Computed values

| compound | symmetry | case | theory | remark | result |
|---|---|---|---|---|---|
| Ta7Ir6 | R-3m | point defect Zr_{Ta} (15-fold site), substitution level 1/28 | HSE | - | electronic DOS in a window of about ±0.4 eV centered on the Fermi energy 0.651 states/eV per atom |
| SnSi4C2Ge3 | Imm2 | (100) surface, 3.5 Å film | PET-MAD-S 1.6 (machine-learned potential) | - | surface energy 0.85 J/m^2 |
| La5Ag4 | C2/m | (010) surface plane, 8.0 Å thick film | vdW-DF-cx | doubtful: it includes the strain energy of another functional's geometry | surface energy 1.12 J/m^2 |
| TaPd2 | Immm | Al substituting for Pd, 1 in 18 | HSE | doubtful: it includes the strain energy of another functional's geometry | ΔE_sub -0.09 eV |
| Sc6PTe3Se2 | C2/m | - | r²SCAN | - | electronic DOS in a window of about ±0.4 eV centered on the Fermi energy 0.454 states/eV per atom |
| FePt2Cu | Pmmm | point defect Ni_{Fe}, substitution level 1/8 | GGA-PBEsol | - | ΔE_sub 0.16 eV |
| Mg3HfIn4 | C2/m | point defect Sn_{In}, substitution level 1/16 | GGA-PBEsol | - | unit-cell parameter a 6.284 Å; cell parameter along the b axis 6.277 Å; c-axis lattice parameter 9.304 Å; mean distance between the dopant and its 12 nearest neighbours 3.138 Å; relative change in volume per atom 0.177 % |
| Ru3Co | P-6m2 | neutral point defect Va_{Ru} (next to 12 Ru), 36-atom simulation cell | GGA-PBEsol | doubtful | cell spin magnetic moment 10.95 Bohr magnetons |
| La2Ru3Co | R-3m | Y substituting for La, 1 in 8 | GGA-PBEsol | doubtful | cell spin magnetic moment 2.78 Bohr magnetons |
| Hf2ZrNbS8 | Pm | neutral S vacancy (site 5 of 8), 24-atom cell | rVV10 | - | electronic DOS in a window of about ±0.4 eV centered on the Fermi energy 0.511 states/eV per atom |
| ZnCdGe2O6 | R3 | - | r²SCAN | - | density 6.947 g cm⁻³; average nearest-neighbor distance 1.928 Å; unit-cell parameter a 5.156 Å; c-axis lattice parameter 13.05 Å; mean interatomic distance between zinc and its 3 nearest neighbouring atoms 2.037 Å; mean interatomic distance between cadmium and its 3 nearest neighbouring atoms 2.153 Å |
| TiMnO4 | P2/c | neutral point defect Va_{Ti}, 24-atom simulation cell | r²SCAN | not the ground state | mean outward NN displacement Δr around the defect 0.123 Å; max. displacement of host atoms 0.242 Å |
| Pt2Ag5 | C2/m | (100) surface plane, 8.9 Å thick film | r²SCAN | - | surface energy 1.61 J/m^2 |
| barium chromate(VI) | I4_1/amd | (110) surface plane, 8.3 Å thick film | HSE12 | - | electron affinity 3.71 eV |
| MnPtGe | P-6m2 | (11-20) surface plane, 4.2 Å thick film | r²SCAN | - | surface energy 1.24 J/m^2 |
| LaZnSi | Cmcm | - | DFT-LDA | - | electronic DOS in a window of about ±0.4 eV centered on the Fermi energy 0.588 states/eV per atom |